Simulation summary

We ran r2SCAN with a full core hole on an O atom (neighbours In at 2.08 Å (which has 4 O), In at 2.26 Å (4 O), In at 2.26 Å (6 O); 2.29 Å from the defect) at an O vacancy (charge 0; the missing O was bonded to 4 In; nearest metals In at 1.8 Å, In at 1.9 Å, In at 2.3 Å, In at 2.8 Å and Zn at 3.8 Å) in amorphous InGaZnO_x (In/Ga/Zn molar ratio 3/1/1) (1 eV line broadening, absolute energy scale set by the measured peak of ZnO) (remark: not checked against measurements; a learned potential made the glass; the structure isn't a minimum in HSE06; includes a lasting rearrangement of the glass) and found that its maximum cross-section σ_max of the 1st of 4 O K-edge absorption peaks is 0.59 Mb, its O K-edge XANES peak height (absolute cross section, 2nd of 4 peaks) is 0.78 Mb, its O K-edge NEXAFS cross section at the 3rd of 4 maxima is 0.60 Mb and its O K-edge absorption cross section at the 4th of 4 peaks is 0.66 Mb.

We ran HISS on interstitial O near the interface of amorphous Al2O3 on amorphous InGaZn4O7 (4.3 Å into the amorphous InGaZn4O7 from interface 1, bonded to 1 Ga + 1 In + 2 Zn at charge 0, bonded to 2 Al + 1 In + 1 Zn at charge -2) (remark: one site in one model; includes a wider rearrangement of the stack; the defect moves or rebonds away from this site; not converged with the cell's size; its depth differs with its charge; the same calculation in HSE06 missed its lab check) and found that its ε(0/-2) − E_VBM, a-InGaZn4O7 is 2.05 eV.

When the gas-phase conversion of Hf(CH3O)3(OH) to Hf(CH3O)2(OH)2 via protonolysis by H2O with release of CH3OH is calculated with transition-state theory with Eckart tunneling on CCSD(T)//ωB97X-D3(BJ) (remark: the same calculation in ωB97M-V missed its lab check on rates; overstated, as the saddle lies below the reactants; its basis overbinds saddles with such heavy atoms, so the barrier is probably too low), the decadic logarithm of the reaction rate constant in cm³ per molecule per second at 100 °C in the high-pressure limit is -12.8, the decadic logarithm of the reaction rate constant in cm³ per molecule per second at 200 °C in the high-pressure limit is -13.0, the decadic logarithm of the reaction rate constant in cm³ per molecule per second at 300 °C in the high-pressure limit is -13.0 and the decadic logarithm of the reaction rate constant in cm³ per molecule per second at 400 °C in the high-pressure limit is -13.0.

When an In atom (bonded to 5 O; 3.73 Å from the defect) at interstitial H (charge +1; as a hydroxyl; nearest metals Zn at 2.4 Å, Zn at 2.5 Å, In at 2.6 Å, Zn at 2.6 Å and Zn at 3.0 Å) in a-InZnO (In:Zn = 2:1) is calculated with DFT-r2SCAN (remark: such values missed their lab check, which had only other elements; a learned potential made the glass), the C_Q (e²qQ/h) of ¹¹⁵In is 294 MHz and the quadrupolar asymmetry parameter η_Q is 0.79.

We ran r2SCAN on r2SCAN+rVV10 geometries on a surface Ir atom (bonded to 9 Ir, and to C of the adsorbate; 0.1 Å above the adsorbate-free surface's top heavy atom) beside the adsorbed product of the step OMe* → O* + CH3* (earlier: OMe is adsorbed alone) on uncovered (111) face of iridium (at a coverage of 0.98/nm²) (remark: the product may have lower forms) and found that its ground-state QTAIM charge of Ir is 0.08 e and its Bader charge of Ir with the core hole (hole charge included) is -0.11 e.

We ran RPBE//rev-vdW-DF2 on the reaction HI* → H* + I* on Al-terminated θ-CuAl2(001) precovered with 6.8 I per nm² (slab cell with a surface area of 1.46 nm²) (remark: the surface itself rearranges; the barrier may be too low, as DFT didn't follow the whole path) and found that its intrinsic activation energy of the surface step, from the adsorbed reactant is 1.15 eV, its reverse activation energy relative to the separately adsorbed products is 0.74 eV and its transition-state energy referenced to the vapour-phase reactant is 1.24 eV.

When hafnium(III) nitride (#225) is calculated with RPBE on rescaled r2SCAN geometries (remark: not checked against measurements), the area-normalized bulk ballistic conductance G_bal/A along [111] at 300 K is 1.16 ×10¹⁵ S/m².

When LaCu2Si2 (#139) is calculated with RPBE (remark: not checked against measurements), the aa component of the squared intraband plasma frequency, (ħω_p,aa)² is 22.3 eV² and the c-axis Drude plasma energy squared is 22.5 eV².

When the reaction Al(CH3CH(CH2)CH3)Br* → Al(CH3CH(CH2)CH3)* + Br* on Al-terminated D023-ZrAl3(110) is calculated with r2SCAN+rVV10//rev-vdW-DF2 (remark: the same calculation in rev-vdW-DF2 missed its lab check), the intrinsic activation energy of the surface step, from the adsorbed reactant is 0.11 eV.

We ran r2SCAN+rVV10 on an O atom (bonded to 2 Si of the surface) of adsorbed atomic O on a-Si3N4 carrying 4.3 F and 4.3 NH per square nanometre (at a coverage of 0.86/nm²) (remark: one small patch, and a learned potential made the glass; the surface is metastable, as it has a lower form; a bond of the surface opens) and found that its shortest O(adsorbate)–Si(surface) bond length is 1.60 Å, its longest O–Si bond length to the surface is 1.61 Å and its height relative to the topmost heavy atom of the surface before adsorption is -3.0 Å.

When a single W adatom on Cu(111) with Mg in a quarter of its top layer is calculated with transition-state theory on r2SCAN+rVV10 (remark: not checked against measurements; functionals disagree on its spin; the added element's arrangement is assumed; the prefactor is assumed, and may be tenfold off), the k_ex per path, adatom ↔ surface atom (T = 25 °C) is 0.017 s⁻¹, the k_ex per path, adatom ↔ surface atom (T = 100 °C) is 12 s⁻¹, the k_ex per path, adatom ↔ surface atom (T = 250 °C) is 21000 s⁻¹ and the k_ex per path, adatom ↔ surface atom (T = 400 °C) is 1.3e+06 s⁻¹.

When the aqueous cleavage of the Sn-O bond of SnF3-OSi(OH)3 (a cluster model of a silicate of Sn) by H3PO4 (3 further explicit waters, etchant at 1 mol/L, a path on which the metal first binds the new group) is calculated with ωB97M-V/C-PCM//B3LYP-D4 (remark: this method missed its lab check; the metal has fewer neighbors than in many solids, so may react far more easily than its film; the metal may hold too few waters; ωB97M-V's barriers on metals are below measured ones; forms with a further bridge, which can be much lower, were left out), the Gibbs energy of activation at 25 °C taken as the largest increase from the reactants or any preceding minimum is 59.3 kJ mol⁻¹ and the decadic logarithm of the Eyring–Polanyi rate per bond in s⁻¹ at 25 °C with etchant at 1 mol dm⁻³ is 2.4.

We ran DD-RSH-CAM on a strontium atom occupying a boron lattice site (Sr_B) in c-boron monophosphide and found that its nearest-neighbour Sr–P distance, charge state +1 is 2.45 Å, its displacement of Sr from the lattice site in charge state +1 is 0.86 Å, its nearest-neighbour Sr–P distance, charge state 0 is 2.48 Å, its displacement of Sr from the lattice site in charge state 0 is 0.86 Å, its nearest-neighbour Sr–P distance, charge state -1 is 2.53 Å and its displacement of Sr from the lattice site in charge state -1 is 0.85 Å.

We ran binary-encounter-Bethe (BEB) theory on G0W0 levels//ωB97X-D3(BJ) on gaseous GeFI3 (name: fluorotriiodogermane) (remark: this method missed its lab check) and found that its peak electron-impact total ionization cross section (TICS) is 19.6 Å².

We ran RPBE//rev-vdW-DF2 on SiH3OCH3 adsorbed on the Si-terminated HfSi(210) surface (b < c < a) (remark: the same calculation in rev-vdW-DF2 missed its lab check on binding energies) and found that its ΔG_ads (harmonic approximation, 200 °C, 10 Pa) is 0.59 eV, its ΔG_ads (harmonic approximation, 300 °C, 10 Pa) is 0.86 eV and its ΔG_ads (harmonic approximation, 400 °C, 10 Pa) is 1.13 eV.

When ZrF/ZrSi2(021) (c < a < b setting, Si-terminated) is calculated with r2SCAN+rVV10//rev-vdW-DF2 (remark: the same calculation in rev-vdW-DF2 missed its lab check), the formation energy referenced to solid Zr and gas-phase HF and H2 is -3.00 eV.

When an O atom (bonded to 3 In and 1 Zn; 3.90 Å from the defect) at an O vacancy (charge 0; the missing O was bonded to 2 In, 1 Ga and 1 Zn; nearest metals Ga at 2.2 Å, Zn at 2.2 Å, In at 2.3 Å, In at 2.6 Å and In at 3.0 Å) in amorphous InGaZnO_x (In/Ga/Zn molar ratio 2/1/1) is calculated with LAK on r2SCAN geometries (remark: such values missed their lab check; a learned potential made the glass; includes a lasting rearrangement of the glass), the electric quadrupole coupling constant C_Q of the O-17 nucleus is 1.91 MHz.

When decohesion at a (111) layer of nickel atoms substituting for rhodium in elemental rhodium (#225) (4.0 Ni atoms/nm² (1 per 4 primitive surface cells), charge-neutral supercell, cleaved between atomic layers 2.19 Å apart) is calculated with DFT-r2SCAN (remark: r2SCAN probably overstates the clean faces' magnetism), the unrelaxed cleavage energy at full separation is 4.495 J m⁻².

We ran DFT-HSE06 on C on N's site next to Y on Al's site in wurtzite AlN (P63mc) (in its lowest form at each charge) (remark: a doubtful electronic state; not checked against measurements) and found that its change in charged-state formation energy at E_F = VBM, q = +3, hydrostatic ΔV/V = -1.5% is 372 meV, its change in charged-state formation energy at E_F = VBM, q = +3, hydrostatic ΔV/V = +1.5% is -371 meV, its change in defect formation energy at -2% biaxial strain in the (001) plane for charge state +3, with the Fermi level at the VBM is 442 meV, its change in defect formation energy at +2% biaxial strain in the (001) plane for charge state +3, with the Fermi level at the VBM is -506 meV, its ΔE_form (-1% strain, uniaxial stress ∥ [100], q = +3, E_F at VBM, most stable orientation) is 14 meV and its ΔE_form (+1% strain, uniaxial stress ∥ [100], q = +3, E_F at VBM, most stable orientation) is -123 meV.

We ran HISS on Si on Ge's site next to interstitial H in diamond-cubic Ge (Fd-3m) (net spin 0 μB at charge +1 and 1 μB at charge 0) (remark: one charge is never the lowest (negative U); this method missed its lab check) and found that its ε(+/0) − E_v is 0.86 eV and its E_c − ε(+/0) is 0.20 eV.

We ran DFT-r2SCAN on the platinum interstitial (Pt_i) in zinc-blende Ge0.5Si0.5 (modeled as ordered, uncharged defect) and found that its Pt–Si distance to the 3 nearest Si neighbors is 2.39 Å and its Pt–Ge distance to the 3 nearest Ge neighbors is 2.51 Å.

We ran DFT-HSE06 on interstitial O near the interface of amorphous Al2O3 on amorphous InGaZnO4 (0.9 Å into the amorphous Al2O3 from interface 2, bonded to 2 O at charge +2, bonded to 3 Al at charge -2) (remark: one site in one model; this method missed its lab check) and found that its isotropic part of the 17O hyperfine tensor at the atom with the largest spin, charge state -1 is -48.3 MHz.

We ran DFT-r2SCAN on a carbon atom occupying an oxygen lattice site (C_O) in A-lanthanum sesquioxide (total magnetic moment 1 μB for q = +3 and 2 μB for q = +2, metastable configuration at q = +3) (remark: one charge is never the lowest (negative U); the host also self-traps holes; from an extrapolated curve; such barriers missed their lab check, and real ones can be far lower) and found that its classical hole capture barrier at charge +2 from the configuration coordinate diagram is 0.01 eV.

We ran rev-vdW-DF2 on the reaction Ni(dmap)2* → Ni(CH3N(CH3)CH2C(CH3)O)(dmap)* + H* on Ni/Si-terminated NiSi(111) (dmap: 1-dimethylamino-2-propoxide) (remark: this method puts whole depositions too far uphill) and found that its energy of reaction with all species adsorbed separately is 0.36 eV.